formula  system  theory  remark  isotropic hyperfine parameter a(⁶⁹Ga) [MHz]  anisotropic part (A∥ − a_iso)/2 of the ⁶⁹Ga hyperfine interaction [MHz]
wurtzite GaN  defect pair of a magnesium atom occupying a gallium lattice site and a nitrogen vacancy, charge +1, spin 1/2, about Cs symmetry, nucleus: Ga with 3 N at 1.89 to 1.90 Å, with the most spin, mean of 2 alike  PBEsol on HSE06 geometries  this charge is never the stable one; the isotropic part lacks core polarization  122  30.4
monoclinic Ga2O3  defect pair of a fluorine atom occupying an oxygen lattice site and a gallium vacancy, charge +1, spin 3/2, on the Ga site with 4 O at a mean 1.84 Å and the O site with 3 Ga at a mean 1.91 Å, about Cs symmetry, nucleus: Ga with 6 O at 1.91 to 2.06 Å, 3.42 Å from the atom with the most spin, mean of 2 alike  PBEsol on HSE06 geometries  the ground state is unsure; the isotropic part lacks core polarization  -30.0  0.35